{"formula": "monoclinic W4C3Si5", "sg": "Cm, no. 8", "xc": "DFT (PBE)", "E_form [eV atom⁻¹]": 0.37}
{"formula": "Sr2NiSn2O7", "sg": "P-421m", "xc": "PBE+U", "E_form [eV atom⁻¹]": -2.21}
{"formula": "magnesite (magnesium carbonate)", "sg": "R-3c, no. 167", "xc": "MACE-MPA-0 (machine-learned potential)", "E_form [eV atom⁻¹]": -2.22, "lab value": "formation enthalpy -1096 kJ/mol (trigonal)"}
{"formula": "trigonal SnSiC2", "sg": "P3m1, no. 156", "xc": "PW91", "remark": "doubtful: it includes the strain energy of another functional's geometry", "E_form [eV atom⁻¹]": 0.47}
{"formula": "rhombohedral Ge3SiO8", "sg": "R-3, no. 148", "xc": "DFT (PBEsol)", "E_form [eV atom⁻¹]": -1.77}
{"formula": "orthorhombic PtCoB", "sg": "Ima2, no. 46", "xc": "DFT (PBE)", "remark": "doubtful: it includes the strain energy of another functional's geometry", "E_form [eV atom⁻¹]": -0.04}
{"formula": "tetragonal CdPbF4", "sg": "P4/mmm, no. 123", "xc": "TPSS", "remark": "doubtful: it includes the strain energy of another functional's geometry", "E_form [eV atom⁻¹]": -2.28}
{"formula": "ThCr2Si2-type Co2TlS2", "sg": "I4/mmm", "xc": "DFT (PBEsol)", "remark": "doubtful: it includes the strain energy of another functional's geometry", "E_form [eV atom⁻¹]": -0.38}
{"formula": "Mn3Co3Al2N2", "sg": "Pmmm", "xc": "MACE-MPA-0 (machine-learned potential)", "E_form [eV atom⁻¹]": -0.39}
{"formula": "cubic ZrHfCa2O6", "sg": "Fm-3m, no. 225", "xc": "SevenNet-l3i5 (machine-learned potential)", "E_form [eV atom⁻¹]": -3.16}
{"formula": "hexagonal NbFeS4", "sg": "P-6m2, no. 187", "case": "spins ferromagnetic", "xc": "r2SCAN+rVV10", "remark": "doubtful: it includes the strain energy of another functional's geometry", "E_form [eV atom⁻¹]": -0.77}
{"formula": "hexagonal PbNbS2", "sg": "P6_3/mmc, no. 194", "xc": "PBE+SOC", "remark": "doubtful: it includes the strain energy of another functional's geometry", "E_form [eV atom⁻¹]": -0.84}